Simulation summary

Fr3Mn2O8 (R-3m) | r2SCAN+U | density of states at the Fermi level with spin-orbit coupling: 0.53 per eV per atom
Sc2Pt5Al (Pbam, orthorhombic) | DFT-r2SCAN | density of states at the Fermi level with spin-orbit coupling: 0.58 per eV per atom | E_coh (SOC): 5.84 eV per atom
Ca2Pt3AuZn4 (P-4m2, tetragonal) | DFT-r2SCAN | density of states at the Fermi level with spin-orbit coupling: 0.33 per eV per atom
NiThI (C2/m, monoclinic) | r2SCAN+rVV10 | density of states at the Fermi level with spin-orbit coupling: 0.43 per eV per atom
K3MgIr2O9 (P6_3/mmc, hexagonal) | DFT-r2SCAN | density of states at the Fermi level with spin-orbit coupling: 0.24 per eV per atom | E_coh (SOC): 4.28 eV per atom
LaPt4Ga (Cmmm, orthorhombic) | DFT-r2SCAN | density of states at the Fermi level with spin-orbit coupling: 0.27 per eV per atom
Cu6Au5Ga (Cmmm, orthorhombic) | DFT-r2SCAN | density of states at the Fermi level with spin-orbit coupling: 0.29 per eV per atom
Ca2RhBi2 (C2/m) | r2SCAN+rVV10 | density of states at the Fermi level with spin-orbit coupling: 0.59 per eV per atom